DFT results

[r²SCAN+rVV10] ferroelectric orthorhombic (Pca2_1) Hf₀.₅Zr₀.₅O₂(001) sandwiched between short-circuited Si-terminated WSi₂(001) electrodes, 8 cation planes thick, ordered alloy, tetragonal WSi2 strained to fit the film, abrupt single-domain model, polarization counted from cubic fluorite, polarized from bottom to top, with one O moved from the film's outermost layer into the electrode at the top interface, one per 53 Å², neutral cell, planes counted from the interface that the polarization points away from (remark: not checked against measurements): defect-induced band shift in cation layer 7 with respect to the Fermi level = -0.47 eV, defect-induced band shift in cation layer 8 with respect to the Fermi level = -0.13 eV
[r²SCAN+rVV10] a shorted capacitor of polar (Pca21) Hf0.5Zr0.5O2 (001) between Rh(110) electrodes, 8 cation planes thick, ordered alloy, fcc Rh strained to fit the film, abrupt single-domain model, polarization counted from cubic fluorite, polarized from bottom to top, with one O vacancy in the outermost layer at the top interface, one per 79 Å², neutral cell, planes counted from the interface that the polarization points away from (remark: not checked against measurements): defect-induced band shift in cation layer 7 with respect to the Fermi level = -0.29 eV, defect-induced band shift in cation layer 8 with respect to the Fermi level = -0.14 eV